First-principles data

r²SCAN gives SrScSn (P4/nmm) an elastic modulus c11 of 81.5 GPa, an elastic modulus c12 of 19.5 GPa, an elastic modulus c13 of 24.1 GPa, an elastic modulus c33 of 76.3 GPa, an elastic modulus c44 of 26.3 GPa and an elastic modulus c66 of 34.1 GPa.

r2SCAN+rVV10 shifted to the HSE06 gap gives AgC3O2N4H3 (P-1) a refractive index n (λ → ∞) of 1.77, a high-frequency dielectric constant of 3.14, a n at 589 nm of 1.80, a long-wavelength birefringence of 0.249, a birefringence value (Δn) at λ = 589 nm of 0.263 and an Abbe's number of 39.

r²SCAN predicts that Sr₃Mg₃Al₈ (Immm) has a 3p orbital population per Al atom (occupied states) of 2.6 and an aluminum 3p band centre (filled states only, Fermi level at zero) of -2.55 eV.

r²SCAN predicts that Hf₃Ni₈Cu (R3m) has an interband ε_2 at 0.5 eV of 103, an interband ε_2 at 0.75 eV of 50, an interband ε_2 at 1 eV of 44, an interband ε_2 at 1.25 eV of 49, an interband ε_2 at 1.5 eV of 43 and an interband ε_2 at 2 eV of 24.

r²SCAN gives PtSc₆O₁₂ (R3̄) a Pt 5d partial density of states at the Fermi level per eV per Pt atom of 1.01, a Sc 3d partial density of states at the Fermi level per eV per Sc atom of 0.024 and an O 2p partial density of states at the Fermi level per eV per O atom of 0.18.

r²SCAN predicts that BaMgAu4Ga2 (R-3m) has an E_form of -0.49 eV/atom.

r²SCAN gives Au2InSn (Pm) a R at λ = 450 nm of 78 %, a R at λ = 550 nm of 79 %, a R at λ = 633 nm of 82 % and a R at λ = 650 nm of 82 %.

r²SCAN gives Ca₃Pt₂Ga₄ (C2/m) an interband ε_2 at 3 eV of 8.4 and an interband ε_2 at 5 eV of 5.6.

r²SCAN gives SrPtSbO₆ (P312) an absolute value of the nuclear quadrupole coupling constant of antimony of 86.8 MHz, a highest Sb NQR frequency of 26.0 MHz, a principal component of the electric field gradient at the oxygen site of 9.55 ×10²¹ V/m², an O-site field-gradient asymmetry parameter of 0.96, an absolute value of the nuclear quadrupole coupling constant of oxygen of 5.91 MHz and a highest O NQR frequency of 1.57 MHz.

r²SCAN gives Mg₂Pd₈Ag (C2/m) a bare Drude plasma energy of 3.88 eV, an unscreened plasma energy (minimum over polarisation directions) of 3.66 eV, a localized surface plasmon resonance quality factor −ε_1/ε_2 at 633 nm of 0.44, an α_s (opaque sample) of 35 %, a visible light transmission (VLT) through a 10 nm film of 26 % and a hyperbolic spectral bandwidth Δ(ħω) of 0.00 eV.

HSE gives Ba₃AgSbO₆ (R3̄c) a calculated smallest direct gap of 3.94 eV, a calculated energy gap including spin-orbit interaction of 3.55 eV and a calculated smallest direct gap including spin–orbit coupling (SOC) of 3.89 eV.

HSE gives Tl2VBr2Cl4 (Immm) a magnitude of the largest V magnetic moment within atomic spheres of 0.96 Bohr magnetons.